DFT-LDA run on LaYSc2Au4Ga4 (C2/m) finished: density of electronic states g(E) within roughly 0.4 eV on either side of the Fermi level = 0.564 states/eV per atom
PET-OMAD-S (machine-learned potential) run on Zr3TiTa4Si4 (Amm2) finished: polycrystalline shear modulus in the Voigt-Reuss-Hill approximation = 51.49 GPa, Hill-averaged Young's modulus = 138.9 GPa, ω_max(Γ) of the simulation cell = 363.9 cm⁻¹, Hill-averaged Poisson ratio = 0.348, isotropic aggregate V_P = 4.907 km s⁻¹, polycrystalline shear wave velocity = 2.367 km s⁻¹
PET-OMAD-S (machine-learned potential) run on GaB2P3 (P3m1) (remark: doubtful: the cell isn't fully relaxed) finished: formation energy from the elements = -0.22 eV atom⁻¹
EAM (force field) run on Zr4PtCu (I422) finished: minimum optical phonon frequency ω_min at the Γ point (imaginary modes negative) = 76.62 cm⁻¹